First-principles data

formula	space group	theory	remark	Hill-averaged Poisson ratio	speed of sound (longitudinal, polycrystalline) [km/s]	shear sound speed (polycrystalline) [km/s]	elastic-constant Debye temperature TD [K]
Sr6PbO8	Fm-3m	DFT-PBEsol	-	0.256	5.304	3.037	387.7
Ba2HfMnO6	Fm-3m	HISS	not the ground state	0.229	6.775	4.018	566.0
Cr2FePd2	Cmcm	DFT-PBEsol	-	0.359	5.386	2.525	363.1
TaAlCu4	F-43m	DFT-HSE06	-	0.363	4.761	2.207	311.8
NiLi7	Fm-3m	DFT-PBEsol	-	0.320	4.954	2.550	338.8
MgHfIrAl	F-43m	DFT (LDA)	-	0.311	4.906	2.570	342.1
Pb3SnO	Pm-3m	MACE-MPA-0 (machine-learned potential)	-	0.376	3.012	1.341	151.9
Ca6Ge2O	Fm-3m	DFT-PBEsol	-	0.160	5.623	3.579	407.0
TaWMo2	C2/m	DFT-PBEsol	-	0.307	5.472	2.886	382.0
FrCsAgGaCl6	F-43m	DFT-PBEsol	-	0.337	3.281	1.627	182.9
TaIrCu	Imm2	DFT-PBEsol	-	0.330	4.820	2.428	333.6
SnS2	Fd-3m	DFT-r2SCAN	-	0.230	4.456	2.640	303.3